a CuInP2S6-type monolayer of AgBiP2Se6 in its polar form (the polar form is taken with its dipole pointing up, in an applied vertical field D/ε0, positive upward, atoms held fixed, steps are vacuum above minus below, without the applied field's own drop) was studied in DFT-PBEsol (remark: not checked against measurements), where its potential step ΔV under a vertical field of -2 V/nm equals -926.8 mV, its potential step ΔV under a vertical field of -1 V/nm equals -366.9 mV, its potential step ΔV under a vertical field of -0.4 V/nm equals -30.9 mV, its potential step ΔV under a vertical field of 0 V/nm equals 193.0 mV, its potential step ΔV under a vertical field of 0.4 V/nm equals 416.9 mV and its potential step ΔV under a vertical field of 1 V/nm equals 752.8 mV.